Simulation summary

Within PBE, Bi8Se3S (P3m1) (+2.4% uniaxial strain along [0001]) is found to have a unit-cell parameter a of 4.200 angstrom, a unit-cell parameter c of 24.93 angstrom, a density of 8.461 g/cm³, a mean NN distance of 3.027 angstrom, a minimum first-shell coordination distance d_min of S of 2.913 angstrom and a largest S–ligand distance in the first coordination shell of 3.261 angstrom.
Within PBEsol, GaAl2P3 (P3m1, #156) is found to have a unit-cell parameter a of 3.861 angstrom, a unit-cell parameter c of 9.457 angstrom, a density of 2.945 g/cm³ and a mean NN distance of 2.363 angstrom.
Within PBE, Ga2AlInSb4 (Pmm2, #25) (+3% uniaxial strain parallel to [010]) is found to have a unit-cell parameter a of 4.473 angstrom, a length of lattice vector b of 18.62 angstrom, a unit-cell parameter c of 6.183 angstrom, a density of 4.956 g/cm³, a mean NN distance of 2.733 angstrom and a minimum first-shell coordination distance d_min of Ga of 2.699 angstrom.
MoRe3S4Te4 (R3m) (-3% biaxial strain in the (0001) plane) was studied in PBE, where its unit-cell parameter a equals 6.956 angstrom, its unit-cell parameter c equals 18.37 angstrom, its density equals 8.371 g/cm³, its mean NN distance equals 2.491 angstrom, its minimum first-shell coordination distance d_min of S equals 2.341 angstrom and its largest S–ligand distance in the first coordination shell equals 2.349 angstrom.
Within PBE+D3(BJ), WNbS4 (P-6m2, #187) is found to have a unit-cell parameter a of 3.225 angstrom, a unit-cell parameter c of 11.99 angstrom, a density of 6.229 g/cm³, a mean NN distance of 2.435 angstrom, a minimum first-shell coordination distance d_min of Nb of 2.449 angstrom and a largest Nb–ligand distance in the first coordination shell of 2.449 angstrom.
Within PBE+D3(BJ), SnMoSe4 (P21/m) is found to have a unit-cell parameter a of 6.284 angstrom, a length of lattice vector b of 3.577 angstrom, a unit-cell parameter c of 12.18 angstrom, a density of 6.526 g/cm³, a mean NN distance of 2.612 angstrom and a lattice angle β of the conventional cell of 99.49 degrees.
Within PBEsol, In3GaN4 (C2/m, #12) (under biaxial strain of +0.8% in the (001) plane) is found to have a unit-cell parameter a of 10.26 angstrom, a length of lattice vector b of 4.619 angstrom, a unit-cell parameter c of 9.036 angstrom, a density of 8.166 g/cm³, a mean NN distance of 2.191 angstrom and a minimum first-shell coordination distance d_min of Ga of 2.101 angstrom.
Within PBE, PdNiSi2 (P2_1/m, #11) is found to have a unit-cell parameter a of 5.419 angstrom, a length of lattice vector b of 3.414 angstrom, a unit-cell parameter c of 5.920 angstrom, a density of 6.711 g/cm³, a mean NN distance of 2.350 angstrom and a lattice angle β of the conventional cell of 90.44 degrees.